First-principles data

Q: What does DFT-r2SCAN give for M-fergusonite lutetium orthoniobate (+2% uniaxial strain parallel to [010])?
A: The mean electron mass is 1.80 electron masses.

Q: What does PBEsol+D3(BJ) give for tetragonal LiHg2TlTe4 [I-42m] (remark: doubtful: the gap is so narrow that the bands may be inverted)?
A: The mean electron mass is 0.04 electron masses.

Task: estimate the DFT-r2SCAN result for Mn2GeCl6 [C2/m] (remark: doubtful).
Answer: mean electron mass 1.73 electron masses

Task: estimate the DFT-PBEsol result for cubic KVCl6 [F-43m] (-2% uniaxial strain parallel to [111]) (remark: doubtful).
Answer: mean electron mass 1.50 electron masses